Calculated properties

According to HSE06 hybrid DFT, C3H9ClN2O2 (P21) has a computed minimum direct energy gap of 6.68 eV and a computed E_g (with SOC) of 6.63 eV. According to r2SCAN meta-GGA, K4Os2O9 (C2) has a computed minimum direct energy gap of 0.46 eV and a computed E_g (with SOC) of 0.37 eV. At the r²SCAN+rVV10 level, Rb3YNp2Te6 (C2/m) shows a computed minimum direct energy gap of 1.29 eV and a computed E_g (with SOC) of 0.91 eV. According to r²SCAN+rVV10, KTl2TaCl8 (P-1) has a computed minimum direct energy gap of 1.81 eV and a computed E_g (with SOC) of 1.64 eV. According to HSE06 hybrid DFT, Cu3NbSe2S2 (Cmm2) has a computed minimum direct energy gap of 2.84 eV and a computed E_g (with SOC) of 2.30 eV. At the HSE06 hybrid DFT level, AgCl4F (C2/c) shows a computed minimum direct energy gap of 2.83 eV and a computed E_g (with SOC) of 2.81 eV. At the HSE06 hybrid DFT level, La2MgO4 (I4/mmm) shows a computed minimum direct energy gap of 3.97 eV and a computed E_g (with SOC) of 3.81 eV. At the HSE06 hybrid DFT level, NASICON-type NaSn2(PO4)3 (R-3c) shows a computed minimum direct energy gap of 5.36 eV, a computed E_g (with SOC) of 5.37 eV and a computed lowest direct bandgap including spin-orbit interaction of 5.37 eV. According to HSE06 hybrid DFT, Fe9(PO4)8 (P-1) has a computed minimum direct energy gap of 1.63 eV. At the HSE06 hybrid DFT level, Rb3PrSm2Se6 (C2/m) (remark: 4f levels left out) shows a computed minimum direct energy gap of 3.08 eV. According to HSE06 hybrid DFT, NaNpH2Cl8 (P-1) has a computed minimum direct energy gap of 2.65 eV. According to HSE06 hybrid DFT, plutonium trichloride (PuCl3) (R-3) has a computed minimum direct energy gap of 3.46 eV. According to HSE06 hybrid DFT, (H3O)CF3SO3 (P21/c) has a computed minimum direct energy gap of 8.61 eV and a computed E_g (with SOC) of 8.61 eV. According to r2SCAN meta-GGA, Ba5Ge2N6 (C2/c) has a computed minimum direct energy gap of 1.65 eV. According to HSE06 hybrid DFT, CoGa2IO8 (Cmmm) has a computed minimum direct energy gap of 2.50 eV, a computed E_g (with SOC) of 2.24 eV and a computed lowest direct bandgap including spin-orbit interaction of 2.50 eV. At the HSE06 hybrid DFT level, RbTlHgBr4 (P21/m) shows a computed minimum direct energy gap of 3.65 eV, a computed E_g (with SOC) of 3.48 eV and a computed lowest direct bandgap including spin-orbit interaction of 3.50 eV.